Q: What does PBE+D3(BJ) give for VSn2S2Se4 [Cm, #8] (+0.75% biaxial strain in the (001) plane)?
A: The volume is 22.6 Å^3/atom.

Q: What does PBEsol give for LiCo3O6 [C2/m, #12] (+2% biaxial strain in the (001) plane, other dimensions held)?
A: The ⟨dNN⟩ is 1.902 Å, the minimum first-shell distance around Li is 2.179 Å and the longest Li–neighbour distance in the first coordination sphere is 2.207 Å.